First-principles data

## cubic indium oxide, point defect Pb$_\text{In}$, 1 × 10²⁰ cm⁻³ defects in the +1 charge state on C2 indium sites, relaxation time approximation at 300 K, excluding phonon scattering by free carriers
r2SCAN + T-matrix and Boltzmann transport results
remark: this method missed its lab check on dopants that give free carriers; the defect's scattering is probably a little low
frequency up to which the spectral thermal conductivity integrates to 50% of κ$_{lat}$: 1.5 THz
phonon mean free path ℓ at which the normalised accumulated κ is 50%: 120 nm

## diamond cubic Si in Fd-3m, Au on Si's site next to interstitial Li, in its lowest form at each charge
hybrid DFT (HSE06) results
remark: the spin is unsure
P$_{min}$ (q = 0), lowest principal value of the elastic dipole tensor P$_{ij}$ (P > 0 for expansion): 2.8 eV
median of the three elastic dipole tensor eigenvalues for the defect with charge 0 (positive when the crystal tends to expand): 2.8 eV
largest principal value of the elastic dipole tensor in charge state 0 (positive for lattice expansion): 10.9 eV

## amorphous In-Ga-O with In:Ga = 1:2, Ga atom (bonded to 4 O; 3.09 Å from the defect) at an O vacancy (charge +2; the missing O was bonded to 1 In and 2 Ga; nearest metals Ga at 2.0 Å, Ga at 2.3 Å, In at 2.5 Å, Ga at 2.9 Å and Ga at 3.1 Å)
LAK on r2SCAN geometries results
remark: such values missed their lab check; a learned potential made the glass
⁷¹Ga NMR quadrupolar coupling parameter C_Q: -15.6 MHz

## amorphous multicomponent oxide with In, Ga and Zn cations in a mole ratio of 1:1:4, Zn atom (bonded to 4 O; 2.54 Å from the defect) at interstitial H (charge -1; as a hydroxyl; nearest metals Zn at 2.3 Å, Zn at 2.5 Å, Zn at 2.5 Å, Zn at 2.6 Å and Zn at 2.9 Å)
LAK on r2SCAN geometries results
remark: such values missed their lab check; a learned potential made the glass; metals trap two of the electrons, and in HSE06 such forms are almost never as stable as charge +1; includes a lasting rearrangement of the glass
⁶⁷Zn C_Q: -10.1 MHz